{"compound": "zircon TbVO₄", "method": "r2SCAN", "maximum site-projected spin moment [Bohr magnetons]": 5.922}
{"compound": "SrCa2Zn2", "space_group": "I4/mmm", "system": "(100) surface, 7.4 Å film", "method": "r2SCAN", "D(E) averaged from about 0.2 eV below to about 0.2 eV above EF [states/eV per atom]": 0.750}
{"compound": "orthorhombic WVS₃Se", "space_group": "Imm2, no. 44", "system": "neutral selenium on the tungsten site (Se_{W}), simulation box of 24 atoms", "method": "LDA", "D(E) averaged from about 0.4 eV below to about 0.4 eV above EF [states/eV per atom]": 0.510, "DOS spin polarization near EF [%]": -3.15, "total magnetic moment per cell [Bohr magnetons]": 1.857, "maximum site-projected spin moment [Bohr magnetons]": 0.468}
{"compound": "trigonal CaZn₇O₈", "space_group": "P3m1, no. 156", "method": "HSE06", "calculated largest Eg near the Fermi energy [eV]": 2.768, "calculated E_gap (HOMO-LUMO) [eV]": 2.768}
{"compound": "cubic SrAuBi", "space_group": "F4̄3m, no. 216", "system": "neutral bismuth on the gold site (BiAu), simulation box of 24 atoms", "method": "r2SCAN", "D(E) averaged from about 0.4 eV below to about 0.4 eV above EF [states/eV per atom]": 0.306}
{"compound": "orthorhombic SrO₂(010) surface", "space_group": "Immm, no. 71", "system": "10.9-Å-thick slab", "method": "HISS", "calculated energy band gap [eV]": 4.00}
{"compound": "Al2Te3", "space_group": "Cc", "system": "(010) surface, 19.0 Å film", "method": "PBEsol", "surface energy [J m-2]": 0.35}
{"compound": "o-HfO₂(110) surface", "space_group": "Pca2₁, no. 29", "system": "3.6-Å-thick slab", "method": "HLE16", "E_vac − E_VBM [eV]": 8.12}
{"compound": "YRhGe", "space_group": "Pnma", "system": "(110) surface, 7.2 Å film", "method": "MACE-MPA-0 (machine-learned potential)", "surface energy [J m-2]": 1.45}
{"compound": "Cs2BaThS4", "space_group": "P2/m", "method": "HSE06", "E_f [eV atom⁻¹]": -1.95}
{"compound": "TaCo5Cu2", "space_group": "I4/mmm", "method": "BEEF-vdW", "remark": "doubtful: the result may owe much to the strain of another method's geometry", "D(E) averaged from about 0.4 eV below to about 0.4 eV above EF [states/eV per atom]": 1.125}
{"compound": "tetragonal Cr₄BC", "space_group": "I422, no. 97", "method": "r2SCAN-L", "D(E) averaged from about 0.4 eV below to about 0.4 eV above EF [states/eV per atom]": 0.851, "formation energy referenced to the I4/mcm phases of Cr₂B and Cr₂C [meV atom⁻¹]": 4.021}
{"compound": "cubic ZrCu₄Zn", "space_group": "F4̄3m, no. 216", "system": "neutral missing zirconium atom (VZr), simulation box of 24 atoms", "method": "r2SCAN-L", "D(E) averaged from about 0.4 eV below to about 0.4 eV above EF [states/eV per atom]": 0.487}
{"compound": "tetragonal Ir₃Ni(110) surface", "space_group": "P4/mmm, no. 123", "system": "5.7-Å-thick slab", "method": "PBEsol", "D(E) averaged from about 0.2 eV below to about 0.2 eV above EF [states/eV per atom]": 1.328}
{"compound": "TiSe2", "system": "P substituting for Se in a sheet, 1 in 24", "method": "r2SCAN", "substitutional energy [eV]": 1.70}
{"compound": "monoclinic Ca₂RuRhO₆", "space_group": "C2/m, no. 12", "method": "WC", "net magnetization [μB per atom]": 0.00}